compound & system & method & remark & log10 of the reverse-reaction rate per second with zero-point vibrational energy correction, 125 °C & log10 of the reverse-reaction rate per second with zero-point vibrational energy correction, 400 °C \\
\hline
a Si dangling bond (backed by three C) near the interface of SiO2 on 4H-SiC(1-100) & 0.2 Å into the 4H-SiC from interface 1, total charge 0, reaction: Si• + H2O → Si-OH + H & HISS + transition-state theory with a kT/h prefactor & one path at one site in one model; the products have a lower arrangement; not checked against measurements & 2.0 & 6.7 \\
an O vacancy near the interface of SiO2 on Si0.75Ge0.25(001) strained to Si & 0.9 Å into the Si0.75Ge0.25 from interface 1, total charge 0, reaction: Si-Si + H2O → Si-OH + H-Si & HSE06 + transition-state theory with a kT/h prefactor & one path at one site in one model; the bonds that change differ from those named; not checked against measurements & -5.6 & 2.2 \\
single O vacancy near where Al$_2$O$_3$ meets the In-terminated (001) face of InP & 0.1 Å into the amorphous Al2O3 from interface 1, the upper cation-terminated (001) face of InP against Al2O3, total charge 0, reaction: the O vacancy + H2 → 2 H on its cations & r2SCAN + transition-state theory with a kT/h prefactor & one path at one site in one model; the products have a lower arrangement; not checked against measurements & 0.7 & 5.9 \\
a Si dangling bond (backed by three Si) near the interface of HfO2 on Si(001) & 0.6 Å into the Si from interface 1, the upper (001) face of Si against HfO2, total charge 0, reaction: Si• + HCl → Si-Cl + H & HSE06 + transition-state theory with a kT/h prefactor & one path at one site in one model; the bonds that change differ from those named; the released atom ends up bonded, not free; not checked against measurements & -4.8 & 2.7 \\
a Ga dangling bond (backed by two As and one O) near the interface of Al2O3 on cation-terminated In0.5Ga0.5As(001) & 0.5 Å into the In0.5Ga0.5As from interface 2, the lower cation-terminated (001) face of In0.5Ga0.5As against Al2O3, total charge 0, reaction: among the atoms of Ga-H + H′2, a step that breaks In-H and H-H and forms Ga-H, In-O and H-H & HSE06 + transition-state theory with a kT/h prefactor & one path at one site in one model; a more direct path may be much lower; not checked against measurements & 3.9 & 7.8 \\
Ge dangling bond with three Ge back-bonds in the near-interface region of Ge(111) covered by GeO$_2$ & 1.0 Å into the Ge from interface 1, total charge 0, reaction: Ge• + H2 → Ge-H + H & HSE06 + transition-state theory with a kT/h prefactor & one path at one site in one model; the released atom ends up bonded, not free; may include a change elsewhere in the stack; not checked against measurements & 2.2 & 6.8 \\
near-interface Si dangling bond with three N back-bonds at Si$_3$N$_4$ on both polar faces of Al$_{0.25}$Ga$_{0.75}$N & 5.1 Å into the amorphous Si3N4 from interface 2, the N face, (000-1), of Al0.25Ga0.75N against Si3N4, total charge 0, reaction: Si• + NH3 → Si-NH2 + H & r2SCAN + transition-state theory with a kT/h prefactor & one path at one site in one model; the bonds that change differ from those named; not checked against measurements & 9.6 & 11.2 \\